First-principles data

PBEsol predicts that In5GaAsPSb4 (space group Cm) has a bulk modulus of 49 GPa.
PBEsol predicts that Ba₂CrSbO₆ (space group Fm-3m, No. 225) (-0.75% biaxial strain in the (111) plane) has a volume of 12.8 Å³ per atom.
HSE06 gives LaRu₂GeP (space group I4mm, No. 107) (+2% biaxial strain in the (001) plane, other dimensions held) a lowest optical phonon at the zone centre (negative if imaginary) of 106.5 cm⁻¹.
PET-OMat-S (machine-learned potential) predicts that titanium palladium phosphide (TiPdP) (space group P-62m, No. 189) has a lowest optical phonon at the zone centre (negative if imaginary) of 84.48 cm⁻¹.